Computed values

| Crystal | Space group | Functional | Formation energy [eV/atom] |
|---|---|---|---|
| Sc3In3Sn2GeAl3 | P-1 | DFT-PBEsol | -0.4 |